First-principles data

At the PBEsol+U level, a Sr dopant on a Lu site in scheelite-type LuO₄V (space group I4₁/a) (1 of 4 replaced) shows a total spin magnetic moment of the cell of 0.994 μB and a largest on-site spin moment of 0.124 μB.
According to HSE06, neutral Sb on the Ga site (site 6 of 7) in AlAsGa₇Sb₇ (space group R3m) (supercell size: 48 atoms) (remark: doubtful) has a total spin magnetic moment of the cell of 0.500 μB and a largest on-site spin moment of 0.068 μB.